Relaxed structures from a DFT study of F2 adsorbed on Ge(100)-(2×1), with one OH and one H on each dimer, and every OH on the same side of the row

They can include metastable forms and reference structures, such as a clean host or a free molecule. Learned potentials proposed many of the starting structures, and made any amorphous part.

A slab (F2Ge56H24O4), relaxed in r2SCAN+rVV10 with the first 32 atoms held:
86
Lattice="11.3135 0 0 0 11.3135 0 0 0 28" pbc="T T F"
H 3.679 0.85 5.012
H 9.329 0.845 5
H 4.81 1.982 5.005
H 10.466 1.981 5.005
H 0.845 3.673 5
H 6.507 3.678 5.011
H 1.98 4.81 5.005
H 7.639 4.811 5.005
H 3.673 6.502 5
H 9.335 6.507 5.012
H 4.809 7.638 5.005
H 10.467 7.639 5.005
H 0.85 9.335 5.012
H 6.502 9.33 5
H 1.982 10.467 5.005
H 7.637 10.466 5.005
Ge 2.828 0 5.94
Ge 8.485 0 5.94
Ge 0 2.828 5.94
Ge 5.657 2.828 5.94
Ge 2.828 5.657 5.94
Ge 8.485 5.657 5.94
Ge 0 8.485 5.94
Ge 5.657 8.485 5.94
Ge 1.414 1.414 7.354
Ge 7.071 1.414 7.354
Ge 4.243 4.243 7.354
Ge 9.899 4.243 7.354
Ge 1.414 7.071 7.354
Ge 7.071 7.071 7.354
Ge 4.243 9.899 7.354
Ge 9.899 9.899 7.354
Ge 11.288 0.024 8.765
Ge 2.831 2.838 8.76
Ge 8.508 2.807 8.765
Ge 0.002 5.643 8.756
Ge 5.632 5.682 8.765
Ge 2.848 8.466 8.756
Ge 8.475 8.482 8.762
Ge 5.673 11.308 8.753
Ge 4.277 1.431 10.13
Ge 7.072 4.248 10.097
Ge 9.88 7.041 10.14
Ge 1.417 9.902 10.087
Ge 1.41 4.239 10.193
Ge 7.072 9.901 10.196
Ge 9.894 1.415 10.263
Ge 4.237 7.078 10.252
Ge 2.841 -0.001 11.456
Ge 5.707 2.856 11.523
Ge 8.448 5.618 11.539
Ge 0.008 8.48 11.457
Ge 0.02 2.858 11.675
Ge 2.78 5.653 11.66
Ge 5.655 8.538 11.666
Ge 8.449 11.29 11.68
Ge 1.476 1.337 12.977
Ge 4.226 4.161 12.965
Ge 9.87 4.308 13.049
Ge 1.339 7.14 13.009
Ge 7.135 7.098 12.993
Ge 9.976 9.837 12.983
Ge 4.172 9.983 13.015
Ge 6.996 1.441 13.056
Ge 5.699 5.603 14.243
Ge 0.562 10.761 14.232
Ge 5.119 0.514 14.317
Ge 3.331 2.29 14.259
Ge 8.798 2.513 14.309
Ge 10.81 6.18 14.302
Ge 9.052 7.98 14.261
Ge 2.332 8.981 14.267
H 9.889 1.418 14.362
F 6.802 4.497 15.065
O 4.909 6.523 15.544
H 11.182 5.833 15.749
H 2.679 8.636 15.72
H 5.476 0.138 15.759
O 0.255 0.001 15.914
O 2.881 2.917 15.878
O 8.713 8.633 15.899
F 8.54 2.782 16.011
H 4.322 5.965 16.069
H 2.27 2.322 16.329
H 10.837 10.838 16.324
H 8.219 8.014 16.449

A slab (F2Ge56H24O4), relaxed in r2SCAN+rVV10 with the first 32 atoms held:
86
Lattice="11.3135 0 0 0 11.3135 0 0 0 28" pbc="T T F"
H 3.679 0.85 5.012
H 9.329 0.845 5
H 4.81 1.982 5.005
H 10.466 1.981 5.005
H 0.845 3.673 5
H 6.507 3.678 5.011
H 1.98 4.81 5.005
H 7.639 4.811 5.005
H 3.673 6.502 5
H 9.335 6.507 5.012
H 4.809 7.638 5.005
H 10.467 7.639 5.005
H 0.85 9.335 5.012
H 6.502 9.33 5
H 1.982 10.467 5.005
H 7.637 10.466 5.005
Ge 2.828 0 5.94
Ge 8.485 0 5.94
Ge 0 2.828 5.94
Ge 5.657 2.828 5.94
Ge 2.828 5.657 5.94
Ge 8.485 5.657 5.94
Ge 0 8.485 5.94
Ge 5.657 8.485 5.94
Ge 1.414 1.414 7.354
Ge 7.071 1.414 7.354
Ge 4.243 4.243 7.354
Ge 9.899 4.243 7.354
Ge 1.414 7.071 7.354
Ge 7.071 7.071 7.354
Ge 4.243 9.899 7.354
Ge 9.899 9.899 7.354
Ge 11.297 0.013 8.76
Ge 2.817 2.845 8.758
Ge 8.502 2.793 8.773
Ge 0.024 5.64 8.761
Ge 5.641 5.676 8.764
Ge 2.855 8.45 8.763
Ge 8.465 8.501 8.765
Ge 5.697 11.293 8.772
Ge 4.258 1.443 10.116
Ge 7.059 4.246 10.123
Ge 9.917 7.087 10.103
Ge 1.416 9.887 10.089
Ge 1.43 4.245 10.237
Ge 9.896 1.399 10.257
Ge 4.25 7.054 10.264
Ge 7.068 9.882 10.27
Ge 2.886 11.262 11.428
Ge 5.653 2.858 11.523
Ge 8.523 5.645 11.46
Ge 0.02 8.487 11.488
Ge 0.029 2.81 11.693
Ge 2.822 5.65 11.73
Ge 8.495 11.286 11.733
Ge 5.635 8.483 11.756
Ge 1.52 1.288 12.91
Ge 6.978 1.474 13.037
Ge 9.891 4.307 13.002
Ge 7.162 6.978 12.987
Ge 1.415 7.231 13.064
Ge 10.011 9.837 13.073
Ge 4.087 9.903 13.069
Ge 4.089 4.395 13.505
Ge 5.123 0.463 14.3
Ge 8.104 3.246 14.29
Ge 10.875 6.155 14.28
Ge 9.064 7.893 14.285
Ge 0.718 10.715 14.289
Ge 3.297 2.188 14.378
Ge 6.41 5.034 14.35
F 3.483 5.594 14.74
Ge 2.427 8.867 14.665
H 5.528 0.096 15.734
H 8.492 2.873 15.724
H 11.21 5.756 15.724
O 0.353 0.296 15.827
H 4.196 8.152 15.924
O 8.609 8.434 15.925
O 2.606 2.332 16.012
H 1.846 1.732 16.108
O 6.266 5.452 16.068
F 5.1 7.961 16.149
H 5.627 6.173 16.195
H 7.989 7.825 16.344
H 0.158 11.017 16.561

A slab (F2Ge56H24O4), relaxed in r2SCAN+rVV10 with the first 32 atoms held:
86
Lattice="11.3135 0 0 0 11.3135 0 0 0 28" pbc="T T F"
H 3.679 0.85 5.012
H 9.329 0.845 5
H 4.81 1.982 5.005
H 10.466 1.981 5.005
H 0.845 3.673 5
H 6.507 3.678 5.011
H 1.98 4.81 5.005
H 7.639 4.811 5.005
H 3.673 6.502 5
H 9.335 6.507 5.012
H 4.809 7.638 5.005
H 10.467 7.639 5.005
H 0.85 9.335 5.012
H 6.502 9.33 5
H 1.982 10.467 5.005
H 7.637 10.466 5.005
Ge 2.828 0 5.94
Ge 8.485 0 5.94
Ge 0 2.828 5.94
Ge 5.657 2.828 5.94
Ge 2.828 5.657 5.94
Ge 8.485 5.657 5.94
Ge 0 8.485 5.94
Ge 5.657 8.485 5.94
Ge 1.414 1.414 7.354
Ge 7.071 1.414 7.354
Ge 4.243 4.243 7.354
Ge 9.899 4.243 7.354
Ge 1.414 7.071 7.354
Ge 7.071 7.071 7.354
Ge 4.243 9.899 7.354
Ge 9.899 9.899 7.354
Ge 5.671 0.001 8.757
Ge 11.295 0.017 8.756
Ge 2.826 2.849 8.757
Ge 8.5 2.807 8.763
Ge 0.007 5.65 8.764
Ge 5.629 5.683 8.767
Ge 2.853 8.453 8.762
Ge 8.469 8.487 8.756
Ge 4.273 1.451 10.126
Ge 7.059 4.241 10.101
Ge 9.874 7.056 10.134
Ge 1.413 9.889 10.081
Ge 9.897 1.407 10.239
Ge 1.441 4.268 10.209
Ge 7.054 9.883 10.196
Ge 4.239 7.064 10.274
Ge 2.858 11.298 11.421
Ge 8.456 5.609 11.516
Ge 11.312 8.484 11.468
Ge 0.043 2.844 11.625
Ge 5.686 2.871 11.55
Ge 8.47 11.26 11.645
Ge 2.82 5.644 11.737
Ge 5.662 8.509 11.692
Ge 1.504 1.348 12.905
Ge 7.002 1.384 12.979
Ge 9.917 4.295 12.978
Ge 7.155 7.048 13.011
Ge 1.337 7.157 13.022
Ge 9.961 9.842 13.004
Ge 4.159 9.972 13.007
Ge 4.277 4.159 13.112
Ge 0.547 10.838 14.185
Ge 5.134 0.49 14.29
Ge 3.318 2.234 14.285
Ge 8.463 2.832 14.263
Ge 10.813 6.164 14.284
Ge 9.05 7.958 14.264
Ge 2.282 9.035 14.258
Ge 5.536 5.848 14.388
O 4.22 7.061 14.654
F 7.282 3.991 14.924
H 9.095 2.213 15.519
H 4.199 7.245 15.602
H 5.52 0.105 15.725
H 11.169 5.786 15.729
O 0.245 0.257 15.812
H 2.541 8.796 15.754
O 2.74 2.623 15.932
O 8.656 8.526 15.923
F 5.969 5.783 16.087
H 2.016 2.028 16.173
H 8.166 7.857 16.415
H 11.08 10.975 16.399
